Computed values

At the DFT-r2SCAN level, orthorhombic copper tantalum vanadium sulfide (CuTaVS4) (Imma, orthorhombic) shows a size of the spin moment per vanadium atom with spin-orbit interaction included of 1.93 μ_B.

According to r2SCAN+rVV10, monoclinic cesium bismuth tin sulfide (Cs2Bi2SnS6) (C2/m, monoclinic) has a Sn–S nearest-neighbor distance of 2.58 Å, a Bi–S nearest-neighbor distance of 2.82 Å and a Cs–S nearest-neighbor distance of 3.45 Å.

At the r2SCAN+rVV10 level, orthorhombic PbCN2 (Pnma, orthorhombic) shows a Pugh's ratio B/G of 2.79, a longitudinal elastic wave velocity (v_l) of 3.05 km s⁻¹, a speed of sound (transverse waves) of 1.50 km s⁻¹, an average speed of sound of 1.69 km s⁻¹, a Debye temperature of 201 K and a minimum lattice thermal conductivity of 0.54 W/(m K).

According to DFT-r2SCAN, monoclinic YAu3Ga2 intermetallic (C2/m, monoclinic) has a rigidity modulus of 32.2 GPa, a Young's modulus E of 87.8 GPa, a Poisson's ratio ν of 0.36, a ρ of 12 g/cm^3, a modulus of hydrostatic compression of 107 GPa and an A_U of 1.3.

According to DFT-r2SCAN, tetragonal barium manganese rhodium arsenide (BaMnRhAs2) (I-4m2, tetragonal) has an electric field gradient V_zz at Ba of -5.57 ×10²¹ V/m², an EFG asymmetry (Ba) of 0.22, a Ba NQCC (absolute value) of 31.8 MHz, a highest Ba NQR frequency of 16.0 MHz, an electric field gradient V_zz at Mn of 1.82 ×10²¹ V/m² and an EFG asymmetry (Mn) of 0.25.

According to r2SCAN+U, rhombohedral MgMn(CO3)2 (R-3, rhombohedral) has a C15 of -2.6 GPa.

At the r2SCAN+rVV10 level, ReBrCl3 (C2/m) shows a m_e* of 3.30 m0.

At the DFT-HSE06 level, monoclinic rubidium promethium erbium sulfide (Rb3PmEr2S6) (C2/m, monoclinic) (remark: 4f levels left out) shows a theoretical band-gap energy of 3.18 eV.

According to DFT-r2SCAN, monoclinic copper magnesium oxide (Cu11Mg4O15) (Pm, monoclinic) has a C46 of 4.3 GPa.

According to DFT-r2SCAN, tetragonal Sc2Ru2Ga intermetallic (P4/mbm, tetragonal) has a real part ε_1 of the complex permittivity for 633 nm light of 4.2 and an imaginary dielectric function ε_2(633 nm) of 27.

According to DFT-r2SCAN, Au5Zn4 (Immm) has an ε_2^inter(3 eV) of 7.6 and an ε_2^inter(5 eV) of 4.5.

According to DFT-r2SCAN, AlNbO4 (I41md) has a m_e* in the ab plane of 4.0 m0 and an effective electron mass in the c direction of 0.95 m0.

According to DFT-r2SCAN, tetragonal lanthanum hafnium iridium germanide (La2HfIr4Ge3) (P-4m2, tetragonal) has a mean Bader charge on lanthanum atoms of 1.60 e, a mean Bader charge on hafnium atoms of 1.59 e, a mean Bader charge on iridium atoms of -1.26 e and a mean Bader charge on germanium atoms of 0.09 e.

At the r2SCAN+rVV10 level, C5H3CuIN3S (P21/c) shows an average atomic basin volume of copper from Bader analysis of 13.6 Å³, an average atomic basin volume of carbon from Bader analysis of 9.9 Å³, an average atomic basin volume of nitrogen from Bader analysis of 16.3 Å³, an average atomic basin volume of hydrogen from Bader analysis of 7.1 Å³, an average atomic basin volume of sulfur from Bader analysis of 25.5 Å³ and an average atomic basin volume of iodine from Bader analysis of 45.6 Å³.

At the r2SCAN+rVV10 level, monoclinic rubidium lanthanum yttrium selenide (Rb3La2YSe6) (C2/m, monoclinic) shows a number of electrons in occupied 4p states per Rb atom of 6.0, a band center ε_4p − E_VBM of occupied Rb states of -10.18 eV, a number of electrons in occupied 5d states per La atom of 1.7, a number of electrons in occupied 4f states per La atom of 0.2, a band center ε_4f − E_VBM of occupied La states of -0.66 eV and a number of electrons in occupied 4d states per Y atom of 1.7.

At the DFT-r2SCAN level, monoclinic scandium hafnium nitride (Sc2Hf2N3) (C2/m, monoclinic) shows a C46 of 14.1 GPa.

According to DFT-r2SCAN, orthorhombic Zr6IrCu5 intermetallic (Cmmm, orthorhombic) has an average atomic basin volume of zirconium from Bader analysis of 15.1 Å³, an average atomic basin volume of iridium from Bader analysis of 26.2 Å³ and an average atomic basin volume of copper from Bader analysis of 18.4 Å³.

According to r2SCAN shifted to the HSE06 gap, rhombohedral calcium rhodium oxide (Ca3RhO6) (R-3, rhombohedral) has a static refractive index n(0) of 2.54, an electronic dielectric constant of 6.44, a real refractive index (589 nm) of 3.29, a Δn (long-wavelength limit) of 0.098, a birefringence (λ = 589 nm) of 0.209 and a direct optical absorption onset E_onset at 1 μm⁻¹ of 1.73 eV.

At the DFT-r2SCAN level, rhombohedral Mg3Zn8Ga intermetallic (R3m, rhombohedral) shows an ε_2^inter(3 eV) of 8.7 and an ε_2^inter(5 eV) of 1.6.

According to r2SCAN+rVV10, rhombohedral indium titanium telluride (InTi4Te8) (R-3m, rhombohedral) has a saturation magnetization of 0.025 T and a Fermi-level spin polarization of 37 %.

At the DFT-r2SCAN level, rhombohedral CaPd2Al intermetallic (R-3m, rhombohedral) shows a dip position in the reflection spectrum of 510 nm and a reflectance at the dip of 46 %.

According to DFT-r2SCAN, Mg3Ni2Sn2 (R-3m) has an average volume per atom of 17.7 Å³/atom.

According to DFT-r2SCAN, orthorhombic lithium yttrium zirconium oxide (Li3Y3ZrO8) (C222, orthorhombic) has an average atomic basin volume of lithium from Bader analysis of 3.6 Å³, an average atomic basin volume of yttrium from Bader analysis of 12.4 Å³, an average atomic basin volume of zirconium from Bader analysis of 10.4 Å³ and an average atomic basin volume of oxygen from Bader analysis of 17.5 Å³.

According to DFT-r2SCAN, cubic MnCoIrSn intermetallic (F-43m, cubic) has a net spin moment of 1.28 μ_B/atom.

According to DFT-r2SCAN, trigonal lanthanum chromium plutonium oxide (LaCrPuO6) (P-31c, trigonal) has a saturation magnetization of 0.46 T.

According to DFT-r2SCAN, tetragonal Li2HfAl9 intermetallic (P4/mmm, tetragonal) has a N_5d(E_F) of Hf in states/(eV·Hf atom) of 0.51 and a N_3p(E_F) of Al in states/(eV·Al atom) of 0.23.

At the DFT-r2SCAN level, hexagonal lithium nickel phosphide (Li2Ni12P7) (P-6, hexagonal) shows an ε_2^inter(3 eV) of 9.6 and an ε_2^inter(5 eV) of 7.0.

At the DFT-r2SCAN level, rhombohedral scandium carbide (Sc5C) (R-3m, rhombohedral) shows a C11 of 151 GPa, a C12 of 39.8 GPa, a C13 of 24.8 GPa, a C33 of 131 GPa, a C44 of 22.8 GPa and a C14 of -12.2 GPa.

At the DFT-r2SCAN level, tetragonal Ta4Co4Ir5 intermetallic (I4/m, tetragonal) shows a local magnetic moment on Ta of -0.09 μ_B and a local magnetic moment on Co of 1.71 μ_B.

At the r2SCAN+rVV10 level, triclinic C18H13N3 (P-1, triclinic) shows a m_e* of 8.00 m0.

According to DFT-r2SCAN, hexagonal MnPdCu6 intermetallic (P-6m2, hexagonal) has a local magnetic moment on Mn of 3.99 μ_B.

According to DFT-r2SCAN, cubic YCuZnAl intermetallic (F-43m, cubic) has a N_4d(E_F) of Y in states/(eV·Y atom) of 0.45, a N_3d(E_F) of Cu in states/(eV·Cu atom) of 0.061, a N_3d(E_F) of Zn in states/(eV·Zn atom) of 0.008 and a N_3p(E_F) of Al in states/(eV·Al atom) of 0.23.